Simulation summary

Calculations on CTiO4 (F-43m, cubic) with AM05 yield a ΔE_f of -2.0 eV per atom.
Calculations on SnCuAg2 (Pmm2, orthorhombic) with GGA-PBE yield a ΔE_f of 0.0 eV per atom.